Simulation summary

crystal; case; functional; remark; distance from the attacked La to the leaving O [Å]; distance from the attacked La to the molecule's N [Å]; distance from the molecule's N to the transferred H [Å]; distance from the leaving O to the transferred H [Å]
amorphous phase of LaAlO₃; reaction La-O + NH3 → La-NH2 + H-O of one molecule with one La-O bond, at one 2.79 Å bond picked for a low transition state, with the attacked La bonded to 6 O, and the leaving O to 4 La at angles of 87°, 127° and 130° to the bond, in the product; r2SCAN+rVV10; "a learned potential made the glass; other bonds change too; the attacked bond doesn't fully break"; 2.95; 2.88; 1.54; 1.02